At the GGA-PBEsol level, the (10-10) surface plane of nickel germanide (P6/mmm, no. 191) (thickness t = 14.3 Å) shows a DOS within ~0.2 eV of EF of 0.646 states/eV per atom.
According to LDA, the (100) surface of Nb2Au (P4/nmm) (5.0 Å film) has a DOS within ~0.2 eV of EF of 0.755 states/eV per atom.
At the HSE level, MgPtSn (P-62m, no. 189) shows a DOS within ~0.2 eV of EF of 0.264 states/eV per atom.
At the GGA-PBEsol level, the (010) surface of La3Pt2NiZnSn2 (Amm2) (19.4 Å film) shows a DOS within ~0.2 eV of EF of 0.688 states/eV per atom.
At the rMS-RPBEl level, tungsten mononitride (Pm-3m, no. 221) shows a DOS within ~0.2 eV of EF of 0.273 states/eV per atom.
According to rev-vdW-DF2, RhAl3 (P6_3/mmc, no. 194) has a DOS within ~0.2 eV of EF of 0.208 states/eV per atom.
At the r2SCAN+D3(BJ)-ATM level, the (110) surface plane of Sc4ZrZn (P4/mmm, no. 123) (thickness t = 6.8 Å) shows a DOS within ~0.2 eV of EF of 1.808 states/eV per atom.
According to rMS-RPBEl, the (110) surface of Sc2AsSb (P4/mmm) (8.4 Å film) has a DOS within ~0.2 eV of EF of 0.132 states/eV per atom.